DFT results

wurtzite gallium nitride, (As_N + As_N) complex, lowest-energy configuration for each charge state; DD-r²SCAN (remark: not checked against measurements); lowest principal value of the elastic dipole tensor for q = +1, E_F = E_VBM (positive = expansive) 33.8 eV; middle of the three eigenvalues of the elastic dipole P, charge state q = +1, Fermi level pinned at the VBM, P > 0 for expansion 47.0 eV; P_1 in the +1 charge state for E_F = E_v (elastic dipole principal values ordered P_1 ≥ P_2 ≥ P_3, positive for dilatation of the crystal) 47.7 eV
amorphous Ga-Zn oxide (Ga:Zn = 1:5), O atom (bonded to 2 Ga and 1 Zn; 2.76 Å from the defect) at an O vacancy (charge 0; the missing O was bonded to 2 Ga and 1 Zn; nearest metals Ga at 1.4 Å, Ga at 1.6 Å, Zn at 1.7 Å, Zn at 3.3 Å and Zn at 3.4 Å); r²SCAN (remark: such values missed their lab check; a learned potential made the glass); ¹⁷O C_Q 5.14 MHz; EFG asymmetry parameter η 0.48
Si(100) (2×1) reconstructed surface with every dimer atom capped by one H, reaction Si-H* + AsH3 → Si-AsH2* + H2, 10 Pa gas pressure, 1.18 nm² cell; transition-state theory on optB88-vdW//r²SCAN+rVV10 (remark: r2SCAN+rVV10 missed its lab check on sticking probabilities; with estimated vibrations); log10 of the surface reaction rate constant relative to the adsorbed state, k in s⁻¹, T = 250 °C -6.1
splitting of Mo(C6H6)2* into Mo(C6H6)* and C6H6* on the (110) face of molybdenum with preadsorbed hydrogen at 4.6 × 10¹⁴ cm⁻², 1.75 nm² surface supercell; optB88-vdW//rev-vdW-DF2 (remark: the same calculation in rev-vdW-DF2 missed its lab check on clean surfaces' barriers; a lower path, on which other bonds change too, may exist; the path may rise further; any barrier to entering the layer is left out; only an estimate, as no saddle converged); transition-state level on the energy profile, with the gas-phase reactant as zero -0.68 eV
a-Al2O3 slab with 7.2 surface OH per nm², tricarbonyl(2,3-dimethylbutadiene)ruthenium adsorbed, 1.11 nm² surface unit cell; HSE06-D3(BJ)//r²SCAN+rVV10 (remark: not checked against measurements; one patch of a glass that a learned potential made; the slab has a lower form); ΔE_ads for the molecularly adsorbed state (negative = stable) -1.04 eV
amorphous HfO2 with 6.7 OH per nm², reaction O-[C3H9Si]* + HfCp(NMe2)3 → O-Hf(C5H5)(NMe2)2* + [C3H9Si]NMe2 (HfCp(NMe2)3 = (cyclopentadienyl)tris(dimethylamido)hafnium) at a full inhibitor layer of (dimethylamino)trimethylsilane (bound by SiMe3(NMe2) + H* → SiC3H9* + C2H7N; 2.5 per nm²), 1.19 nm² cell; optB88-vdW//r²SCAN+rVV10 (remark: not checked against measurements; one patch of a glass that a learned potential made; other bonds change too; the separated products may be too high); reaction energy from the separated reactants to the separated products -0.20 eV
first transition state in the aqueous oxidation of the Si-Ge bond of SiH2(OH)-Ge(GeH3)3 (a cluster model of SiGe) by peracetic acid, 3 further explicit waters, etchant at 1 mol/L, multistep oxidation; at this point: Si-O forms and H transfer; ωB97M-V/SMD//B3LYP-D4; Si(central)–Ge(leaving) Wiberg index 0.90; intrinsic atomic orbital partial charge on the central silicon atom 0.92 e; IAO-derived partial atomic charge on the Ge being displaced -0.19 e; WBI(Si–O, forming) 0.30
3L-WSe2 in the AbA-BcB-CbC configuration, stacking listed bottom to top, anions in uppercase; rev-vdW-DF2 with spin-orbit coupling (remark: not checked against measurements); energy of the valence band top at K measured from the vacuum level above -5.093 eV; fraction of the VBM state localized on layer 1 from the bottom 0.00 %; fraction of the VBM state localized on layer 2 from the bottom 2 %; fraction of the VBM state localized on layer 3 from the bottom 98 %; conduction band minimum at 0.56 of the way along Γ–K relative to the top vacuum level -4.065 eV; layer-projected weight of the conduction band minimum (CBM) on layer 1 from the bottom 41 %